Simulation summary

cubic MoCo2 intermetallic (Fd-3m); PBEsol; electronic DOS in a window of about ±0.2 eV centered on the Fermi energy 1.681 states/eV per atom; spin polarization near the Fermi level -17.58 %; Voigt–Reuss–Hill shear modulus 138.3 GPa; VRH Young's modulus 354.7 GPa; C11 437.3 GPa; C12 188.1 GPa
orthorhombic HfPb2GeO8 (Cmm2); PBEsol; mean atomic volume 12.4 Å³ per atom